crystal & space group & method & remark & calculated bandgap energy [eV] & measured \\
\hline
Ti2CrAl intermetallic & P4/mmm & DFT-r2SCAN & - & 0.00 & - \\
Nb3Al2C (niobium aluminum carbide) & P4132 & DFT-r2SCAN & - & 0.00 & - \\
Na3Al(PO4)2 & C2/m & DFT-HSE06 & - & 6.73 & - \\
Fr2NaIrF6 (francium sodium iridium fluoride) & Fm-3m & DFT-r2SCAN & - & 2.81 & - \\
Li2MnP2O7 & P21/c & DFT-HSE06 & - & 5.75 & - \\
Pt3Ge2Si2 & C2/m & DFT-HSE06 & - & 0.00 & - \\
FeTeBr7 & P1 & DFT-HSE06 & - & 2.73 & - \\
Na2Tl3OsO6 (sodium thallium osmium oxide) & C2/m & DFT-HSE06 & - & 0.07 & - \\
Cs2TcF6 (cesium technetium fluoride) & P-3m1 & DFT-HSE06 & - & 4.49 & - \\
TlCoCl3 (thallium cobalt chloride) & P63/mmc & DFT-HSE06 & - & 4.22 & - \\
K2MgHf2Se6 (potassium magnesium hafnium selenide) & C2/m & DFT-HSE06 & - & 2.12 & - \\
ZnNiPdF6 (zinc nickel palladium fluoride) & P-31c & DFT-HSE06 & - & 3.69 & - \\
C28H20N2 & P-1 & DFT-HSE06 & - & 2.24 & - \\
AuYSrTeSe2 & Cmcm & r2SCAN+rVV10 & - & 1.17 & - \\
hcp In & P63/mmc & DFT-r2SCAN & - & 0.00 & In (I4/mmm): band gap 0 eV (a metal, no gap) \\
Rb2MnVS4 (rubidium manganese vanadium sulfide) & Fddd & DFT-HSE06 & - & 1.82 & - \\
CuAg3Sb3Se8 & R-3m & DFT-HSE06 & - & 0.00 & - \\
Sc4Pd2AgZn intermetallic & R-3m & DFT-r2SCAN & - & 0.00 & - \\
Cs5NiAs2 (cesium nickel arsenide) & Cmcm & r2SCAN+rVV10 & - & 0.00 & - \\
SrAu5Al intermetallic & I-4m2 & DFT-HSE06 & - & 0.00 & - \\
GaTlTeO6 & P-31c & DFT-HSE06 & - & 2.12 & - \\
9R-MnBaO3 & - & DFT-HSE06 & - & 3.56 & - \\
K4AcNp3O12 (potassium actinium neptunium oxide) & Im-3m & DFT-HSE06 & - & 2.77 & - \\
NaDyCu2F8 (sodium dysprosium copper fluoride) & I422 & DFT-HSE06 & 4f levels left out & 5.61 & - \\
Ba6Pd2N (barium palladium nitride) & P21/c & DFT-r2SCAN & - & 0.00 & - \\
Y2PdN2 (yttrium palladium nitride) & I4/mmm & DFT-HSE06 & - & 0.00 & - \\
LiPdH (lithium palladium hydride) & P4/mmm & DFT-HSE06 & - & 0.00 & - \\
ScRuPtGa intermetallic & F-43m & DFT-HSE06 & - & 0.00 & - \\
MoRb2As2O9 & P-1 & DFT-HSE06 & - & 4.33 & - \\
Hg3ZnSe4 & I-42m & DFT-HSE06 & - & 0.39 & - \\
C18H33N3O5 & P1 & DFT-HSE06 & - & 6.25 & - \\
NaScBr3 (sodium scandium bromide) & P-1 & DFT-HSE06 & - & 1.15 & - \\